BaCuSbSn [Cmcm, no. 63] by r2SCAN meta-GGA → formation energy -0.58 eV per atom
Cu12Nb2Ti [I4/m, no. 87] by r2SCAN meta-GGA → formation energy 0.05 eV per atom
GeTiV [I4/mmm, no. 139] by HSE06 hybrid DFT (remark: doubtful: it includes the strain energy of another functional's geometry) → formation energy -0.68 eV per atom
Ag8In2Sn [C2/m, no. 12] by r2SCAN+D3(BJ) → formation energy -0.02 eV per atom
Ge4Se5Sn4Te3 [Pm, no. 6], freestanding sheet, 1-layer slab by DFT-LDA (remark: doubtful: it includes the strain energy of another functional's geometry) → formation energy -0.18 eV per atom
Al3Cu2Ga3La2 [C2, no. 5] by MACE-MPA-0 (machine-learned potential) → formation energy -0.56 eV per atom
AsTe3Y4 [I4/mmm, no. 139] by rev-vdW-DF2 (remark: doubtful: it includes the strain energy of another functional's geometry) → formation energy -1.43 eV per atom
PSc2Te2 [R-3m, no. 166] by HSE06+D3(BJ) (remark: doubtful: it includes the strain energy of another functional's geometry) → formation energy -1.32 eV per atom
Nb3TaTi [C2/m, no. 12] by MACE-MPA-0 (machine-learned potential) → formation energy 0.01 eV per atom
N7Nb4Ta3 [I4/mmm, no. 139] by r2SCAN meta-GGA → formation energy -1.10 eV per atom
CdHg3S2TeSe [Amm2] by HSE06 hybrid DFT → formation energy -0.33 eV per atom
Ta12Sn3Au [Fm-3] by DFT (PBEsol) → formation energy -0.06 eV per atom
Ti3GaO [Cmcm] by HSE06 hybrid DFT (remark: doubtful: it includes the strain energy of another functional's geometry) → formation energy -1.39 eV per atom
Li3MgW2Pd18 [I4mm] by r2SCAN meta-GGA → formation energy -0.23 eV per atom
CuFe3Ni2 [C2, no. 5] by HSE06 hybrid DFT (remark: doubtful: it includes the strain energy of another functional's geometry) → formation energy 0.02 eV per atom
Pd2AuZn6 [P-62m] by PET-OMAD-S (machine-learned potential) → formation energy -0.30 eV per atom
N3Y2Zr2 [C2/m, no. 12] by DFT (PBEsol) → formation energy -1.65 eV per atom
Cu3NiRu5 [Imm2, no. 44] by DFT (PBEsol) → formation energy 0.19 eV per atom
GeSeSnTe [R3m, no. 160] by WC (remark: doubtful: it includes the strain energy of another functional's geometry) → formation energy -0.25 eV per atom
La2PTe [R3m, no. 160] by HSE06 hybrid DFT (remark: doubtful: it includes the strain energy of another functional's geometry) → formation energy -1.84 eV per atom
AgCaGeNi [P4/nmm, no. 129] by PET-OMat-S (machine-learned potential) → formation energy -0.37 eV per atom
In2Ga3Al3As8 [R3m] by LAK (remark: doubtful: it includes the strain energy of another functional's geometry) → formation energy -0.48 eV per atom
ClO2SbSn [Cmcm, no. 63] by r2SCAN meta-GGA (remark: doubtful: it includes the strain energy of another functional's geometry) → formation energy -1.36 eV per atom
NiPd2Sb6 [P-31m, no. 162] by r2SCAN meta-GGA → formation energy -0.22 eV per atom